1. Ag4SiSe4 [Cm], (010) surface, 13.2 Å film: MACE-MPA-0 (machine-learned potential) surface energy 0.21 J/m²
2. orthorhombic Ru₅Pt₂ (010) surface [Immm], film thickness 9.5 Å: vdW-DF3-opt2 (remark: doubtful: it includes the strain energy of another functional's geometry) surface energy 3.09 J/m²
3. cubic TiAuZn₂ (110) surface [F4̄3m], film thickness 4.4 Å: LDA (remark: doubtful: it includes the strain energy of another functional's geometry) surface energy 1.51 J/m²
4. scheelite-type UGeO₄ (001) surface, film thickness 8.2 Å: PBEsol surface energy 1.00 J/m²
5. monoclinic La₈Al₂Ge (001) surface [C2/m], film thickness 20.1 Å: PBEsol surface energy 0.98 J/m²
6. cubic SrCaSi (110) surface [F4̄3m], film thickness 12.9 Å: r2SCAN surface energy 0.70 J/m²
7. hexagonal SrCuGe (112̄0) surface [P6₃/mmc], film thickness 6.2 Å: PET-OMat-S (machine-learned potential) surface energy 0.84 J/m²
8. cubic Cs₂RbAsF₆ (110) surface [Fm3̄m], film thickness 6.6 Å: PET-MAD-S 1.6+D3(BJ) (machine-learned potential) surface energy 0.25 J/m²
9. BaMg3Ga2 [C2/m], (110) surface, 8.8 Å film: HSE03 (remark: doubtful: it includes the strain energy of another functional's geometry) surface energy 0.84 J/m²
10. tetragonal CsAuC₂ (110) surface [P4/mmm], film thickness 10.0 Å: PBEsol surface energy 0.12 J/m²
11. orthorhombic SrAuAg (110) surface [Pnma], film thickness 4.0 Å: optB88-vdW (remark: doubtful: it includes the strain energy of another functional's geometry) surface energy 1.05 J/m²
12. GaB4As5 [Imm2], (100) surface, 3.5 Å film: LAK (remark: doubtful: it includes the strain energy of another functional's geometry) surface energy 0.79 J/m²
13. tetragonal Sr₅SSe₄ (100) surface [I4/mmm], film thickness 6.5 Å: PBEsol surface energy 0.86 J/m²
14. rhombohedral Ir₃Pt (112̄0) surface [R3̄m], film thickness 8.2 Å: PET-MAD-S 1.6 (machine-learned potential) surface energy 2.65 J/m²
15. orthorhombic TaMoSi (010) surface [Ima2], film thickness 6.0 Å: HISS (remark: doubtful: it includes the strain energy of another functional's geometry) surface energy 3.43 J/m²
16. rhombohedral Mg₂Rh₃Ge₂ (101̄1) surface [R3̄m], film thickness 10.9 Å: PET-MAD-S 1.6 (machine-learned potential) surface energy 1.60 J/m²
17. monoclinic BaTiO₃ (001) surface [C2/m], film thickness 12.1 Å: HSE06 surface energy 0.66 J/m²
18. rhombohedral YAgAl₄Ge₂ (101̄0) surface [R3̄m], film thickness 6.1 Å: PBEsol surface energy 1.25 J/m²
19. hexagonal Ca₃ZnAl₃Sn₂ (101̄0) surface [P6̄2m], film thickness 18.8 Å: r2SCAN surface energy 0.81 J/m²
20. tetragonal Hf₂Zn₂Ga (100) surface [P4/mbm], film thickness 9.6 Å: PBEsol surface energy 1.89 J/m²
21. Sn3Ge5C2 [Imm2], (010) surface, 7.7 Å film: HSE06 (remark: doubtful: it includes the strain energy of another functional's geometry) surface energy 0.78 J/m²
22. hexagonal Pd₃Cu (0001) surface [P6₃/mmc], film thickness 8.9 Å: PBEsol surface energy 1.59 J/m²
23. trigonal NaRhS₂ (112̄0) surface [P3̄m1], film thickness 3.6 Å: r2SCAN surface energy 0.86 J/m²
24. hexagonal Sc₄SnC₂Se (112̄0) surface [P6̄m2], film thickness 6.8 Å: HSE06 (remark: doubtful: it includes the strain energy of another functional's geometry) surface energy 1.44 J/m²
25. Nb5V [C2/m], (100) surface, 14.5 Å film: PBEsol surface energy 2.46 J/m²
26. tetragonal KNaNbOF₅ (100) surface [P4/nmm], film thickness 8.9 Å: PBEsol surface energy 0.24 J/m²
27. trigonal Li₂TiN₂ (112̄0) surface [P3̄m1], film thickness 7.6 Å: HSE06 surface energy 1.84 J/m²
28. orthorhombic TiAl₂ (010) surface [Pmmn], film thickness 3.7 Å: SevenNet-0 (machine-learned potential) surface energy 1.32 J/m²
29. tetragonal CoPdNi₂ (100) surface [I4̄m2], film thickness 7.1 Å: HSE06 (remark: doubtful: it includes the strain energy of another functional's geometry) surface energy 1.32 J/m²
30. tetragonal MnCu₄S₅ (100) surface [I4̄], film thickness 16.2 Å: HSE06 (remark: doubtful: it includes the strain energy of another functional's geometry) surface energy 0.53 J/m²
31. Na3NbSe4 [I-43m], (001) surface, 7.4 Å film: HSE06 surface energy 0.15 J/m²
32. TaAsO5 [P4/n], (100) surface, 6.6 Å film: r²SCAN+D3(BJ) surface energy 1.20 J/m²